Simulation summary

## elementary step HF* → F* + H* on the Si-terminated Mo3Si(110) surface bearing 8.9 pre-adsorbed F per nm², slab cell with a surface area of 1.35 nm²
harmonic transition-state theory on rev-vdW-DF2 results
remark: this method missed its lab check on clean surfaces' barriers; the surface itself rearranges
log10 of the forward rate constant in s⁻¹ (200 °C): 4.4
log10 of the forward rate constant in s⁻¹ (300 °C): 6.0
log10 of the forward rate constant in s⁻¹ (400 °C): 7.1
log10 of the backward rate constant in s⁻¹ (300 °C, per site at unit coverages): 1.3

## a Ga dangling bond (backed by three N) near the interface of HfO2 on GaN(0001), 0.7 Å into the GaN from interface 1, the Ga face, (0001), of GaN against HfO2, total charge 0, reaction: Ga-H + H′2 → Ga-H′ + HH′
HISS results
remark: one path at one site in one model; not checked against measurements
energy of the initial state relative to the neutral passivated site alone and H2 in the gas: 0.48 eV
energy of the transition state relative to the neutral passivated site alone and H2 in the gas: 2.05 eV
energy of the final state relative to the neutral passivated site alone and H2 in the gas: 0.48 eV

## a shorted capacitor of tetragonal (P4mm) PbZr0.5Ti0.5O3 (001) between V(001) electrodes, 16 cation planes thick, ending in (Zr,Ti)O2 below and PbO above, ordered alloy, bcc V strained to fit the film, single domain, polarized toward the top interface, planes counted from the interface that the polarization points away from
r²SCAN+rVV10 results
remark: not checked against measurements; the electrode is strained by up to 5.3%
mean cation Bader charge in cation plane 1: 2.32 e
mean cation Bader charge in cation plane 2: 1.39 e
mean cation Bader charge in cation plane 3: 2.45 e
mean cation Bader charge in cation plane 4: 1.40 e
mean cation Bader charge in cation plane 5: 2.45 e
mean cation Bader charge in cation plane 6: 1.40 e

## O2 on the (111) surface of iridium precovered with 7.8 chlorine atoms per nm², slab cell with a surface area of 1.03 nm²
optB88-vdW//rev-vdW-DF2 results
remark: the same calculation in rev-vdW-DF2 missed its lab check on clean surfaces; the layer rearranges into a higher form than its reference, and a lower one may exist; the search may have missed a lower arrangement of the layer
adsorption energy (negative if bound): -0.99 eV
change in adsorption energy from the clean surface (positive if weaker): 0.61 eV

## (111)-oriented TiN with one NH on every N site of the next growth layer, Si atom (in SiH2; bonded to 2 H, and to 2 N of the surface) of reacted SiH2I2 (split into SiH2 (on N) and 2 × I (with no bond to the surface)), at a coverage of 1.08/nm²
RPBE ΔSCF on r²SCAN+rVV10 geometries results
remark: not checked against measurements; an idealized termination; other products may be lower
core-level Si 2p3/2 binding-energy shift (relative to Si bonded to 2 H and 2 I in gaseous SiH2I2, after adding the adsorbate-free surface's work function): -4.65 eV

## the reaction Zr(C2H5)F3* + H* → ZrF3* + C2H6* on Al-terminated D023-ZrAl3(110)
harmonic transition-state theory on optB88-vdW//rev-vdW-DF2 results
remark: the same calculation in rev-vdW-DF2 missed its lab check on barriers; the saddle is only one stage's, and another may be higher; DFT didn't follow the whole path
log10 of the forward rate constant in s⁻¹ (200 °C, per site at unit coverages): 4.5
log10 of the forward rate constant in s⁻¹ (300 °C, per site at unit coverages): 6.1
log10 of the forward rate constant in s⁻¹ (400 °C, per site at unit coverages): 7.2
log10 of the backward rate constant in s⁻¹ (300 °C, per site at unit coverages): 7.5

## pristine Ru(0001), band of the C-H stretch of CH3 bonded to Ru and Si (the higher in wavenumber of 2 such; 2 modes per cell) at the reacting site before the step SiMe3* → SiMe2* + Me* (earlier: SiMe3(NMe2) dissociates at its bond to NMe2), 1.0 nm² per periodic cell
r²SCAN+rVV10 results
remark: not checked against measurements
infrared intensity (per cell, field normal to the surface): 10 km/mol

## H2O adsorbed on Rh(211) precovered with 1.7 (EtCp) per nm², 1.78 nm² cell
optB88-vdW//rev-vdW-DF2 results
remark: the same calculation in rev-vdW-DF2 missed its lab check on clean surfaces
adsorption energy (negative if bound): -0.62 eV

## polar orthorhombic (Pca21) Hf0.5Zr0.5O2 with Y on 12.5% of the cation sites and compensating vacancies on 3.12% of the O sites, (001) film, εxx = εyy = +2%, single SQS cell (Hf14Zr14Y4O62), lowest unconstrained switching pathway found, 32 f.u. switched
HSE06 on r²SCAN+rVV10 geometries results
calculated band gap (at the transition state): 5.46 eV

## alpha-Al2O3 (R-3c), substitutional Nb on the Al site, spin magnetic moments of 2 and 3 μB in charge states 0 and -1, respectively
HISS + one-dimensional multiphonon theory with HSE06 coupling results
remark: such values missed their lab check badly, and real capture can be far faster
direct multiphonon capture cross-section at 300 K (electron capture at charge 0): 1.3e-18 cm²

## short-circuited TaN(111)/Al0.86Sc0.14N(0001)/TaN(111) capacitor with a wurtzite film and N-terminated electrodes, ferroelectric: 8 cation layers, single domain, ordering: zigzag minority-cation chains, electrodes: rock-salt TaN strained to the ferroelectric, interfaces: abrupt
PBEsol on r²SCAN+rVV10 geometries results
remark: the same calculation in r2SCAN+rVV10 missed its lab check; an electrode reconstructed; includes any change in the interface's bonding
change in the electron barrier on polarization switching (pointing away from the electrode minus toward it): 0.07 eV

## aqueous cleavage of the Si-O bond of Si(OH)3-OC(O)CH3 (a cluster model of deposited SiO2) by F⁻, 1 M etchant, 3 more waters treated explicitly, associative channel
DLPNO-CCSD(T)/CBS//B3LYP-D4 plus ωB97M-V/SMD solvation results
remark: this method missed its lab check
Gibbs energy barrier at 25 °C (largest rise from the reactants or any minimum reached first): 31.0 kJ/mol
log10 of the Eyring rate per bond in s⁻¹ (25 °C, 1 mol/L of etchant): 7.4

## GeO2 glass, reaction Ge-O + HBr → Ge-Br + H-O of one molecule with one Ge-O bond, a single 1.74 Å bond, picked for its low product energy, between the attacked Ge (bound to 4 O) and the leaving O (bound to 2 Ge, bond angle 136°)
rev-vdW-DF2 on r²SCAN+rVV10 geometries results
remark: not checked against measurements; a learned potential made the glass
energy of the molecule beside the bond before it reacts (relative to the free gas and the empty glass): -0.41 eV

## pristine Cu(111), band of the antisymmetric Si-C stretch of CH3 bonded to Si (mixed with the rock of CH3 bonded to Si; 2 modes per cell) at the reacting site after the step SiMe3(NMe2) → SiMe3* + NMe2*, 0.9 nm² per periodic cell
r²SCAN+rVV10 results
remark: not checked against measurements; the product may have lower forms
infrared intensity (per cell, field normal to the surface): 0.1 km/mol

## I transfer from adsorbed SiI3CH3 to the Mo/Si-terminated tetragonal MoSi2(110) surface to give SiI2CH3* and I*
r²SCAN+rVV10//rev-vdW-DF2 results
remark: the same calculation in rev-vdW-DF2 missed its lab check; the saddle has no imaginary mode on a rigid slab; the barrier may be too low, as DFT didn't follow the whole path; an earlier saddle may be higher
activation barrier from the adsorbed reactant: 0.30 eV
energy of the transition state relative to the gas-phase reactant: -2.51 eV

## hexagonal La2O3, substitutional Fe on the La site, charge +3, spin 2, about C1 symmetry, nucleus: O with 1 Fe at 1.73 Å and 3 La at 2.65 to 2.79 Å, 1.73 Å from the atom with the most spin
PBEsol on HSE06 geometries results
remark: this charge is never the stable one; a lower, rearranged state exists; not a gapped ground state in this method
isotropic ¹⁷O hyperfine coupling a: -7.29 MHz
axial ¹⁷O hyperfine coupling b (A∥ = a + 2b): -4.78 MHz
net spin on the atom (in its Voronoi cell): 0.189 electrons